Simulation summary

formula & space group & functional & remark & E_onset (direct absorption, α = 1/μm) [eV] & theoretical absorption threshold measured from the band-gap energy [eV] & E_onset (direct absorption, α = 10/μm) [eV] & coefficient of direct absorption for 589 nm light [per μm] & ideal PCE at 0.5 μm absorber thickness (direct transitions only) [%] \\
\hline
CaNp(PO4)2 & C2, no. 5 & r2SCAN shifted to the HSE06 gap & - & 3.63 & 0.11 & 5.12 & 0.00 & 0.9 \\
C13H9IN2O6 & P-1 & r2SCAN+rVV10 shifted to the HSE06 gap & - & 3.74 & 0.66 & 3.93 & 0.00 & 1.4 \\
C6H10Cl4N2Pt & P21/c, no. 14 & r2SCAN+rVV10 shifted to the HSE06 gap & - & 3.61 & 0.09 & 4.23 & 0.00 & 0.8 \\
MgCdS2 & P-4m2, no. 115 & r2SCAN shifted to the HSE06 gap & - & 3.03 & 0.03 & 3.76 & 0.00 & 4.1 \\
Li3AtCl2 & Imm2, no. 44 & r2SCAN shifted to the HSE06 gap + spin-orbit coupling & - & 3.91 & 0.13 & 5.05 & 0.00 & 0.2 \\
Cs2RbPO4 & Imm2 & r2SCAN shifted to the HSE06 gap & - & 5.65 & 0.90 & 6.85 & 0.00 & 0.0 \\
praseodymium calcium oxyborate (Ca4PrO(BO3)3) & Cm, no. 8 & r2SCAN shifted to the HSE06 gap & 4f levels left out & 6.69 & 0.60 & 7.03 & 0.00 & 0.0 \\
Li3RhH6 & Pnma, no. 62 & r2SCAN shifted to the HSE06 gap & - & 3.96 & 0.45 & 4.62 & 0.00 & 0.0 \\
SrMoF5 & C2/c, no. 15 & r2SCAN+U shifted to the HSE06 gap & - & 4.75 & 0.86 & 7.80 & 0.00 & 0.0 \\
zinc hexafluorostannate (ZnSnF6) & P-31c, no. 163 & r2SCAN shifted to the HSE06 gap & - & 7.01 & 0.66 & 7.64 & 0.00 & 0.0 \\
AgW3O9F & Cc & r2SCAN shifted to the HSE06 gap & - & 2.88 & 0.00 & 2.95 & 0.00 & 6.1 \\
lithium hexafluoroantimonate(V) (LiSbF6) & R-3, no. 148 & r2SCAN shifted to the HSE06 gap & - & 8.06 & 0.29 & 8.29 & 0.00 & 0.0 \\
Lu(OH)2Cl & Pnma, no. 62 & r2SCAN+rVV10 shifted to the HSE06 gap & - & 6.98 & 0.57 & 7.36 & 0.00 & 0.0 \\
SrHClF2 & P21/m, no. 11 & r2SCAN shifted to the HSE06 gap & - & 7.17 & 0.12 & 8.50 & 0.00 & 0.0 \\
RbAuH4 & C2/c & r2SCAN shifted to the HSE06 gap & - & 4.97 & 0.40 & 5.08 & 0.00 & 0.0 \\
CuZnCoF6 & C2/c, no. 15 & r2SCAN+U shifted to the HSE06 gap & - & 3.44 & 0.11 & 4.58 & 0.00 & 1.1 \\